First-principles data

Formula  Space group  System  Method  Remark  Result
MgScPtAu  F-43m  -  HSE06 hybrid DFT  -  V/N 17.6 A^3/atom
CsRbTl2Hg2S4  P2, #3  ε_biax = +0.5% in the (001) plane  DFT-LDA  -  calculated electronic band gap 1.38 eV
KTaAs2  I-42d  +1.6% biaxial strain in the (001) plane, other dimensions held  GW (G0W0@HSE06)  -  calculated direct band gap 1.188 eV
In2CrN3  C2/m, #12  -  optPBE-vdW  -  calculated electronic band gap 0.37 eV
Ag2Al  Cmmm, #65  -  DFT-LDA  -  D(E) averaged from about 0.2 eV below to about 0.2 eV above E_F 0.248 states/eV per atom
PbGe3Si2N8  R3m, #160  -  GGA-PBEsol  -  V/N 10.2 A^3/atom
La2Cu2GeSi  P4mm, #99  -  GGA-PBEsol  -  V/N 20.6 A^3/atom
ScIrGa2  Cmcm, #63  pressurized to 1.5 GPa  HISS  without LO-TO splitting  maximum zone-center phonon frequency (no LO-TO splitting) 243 cm-1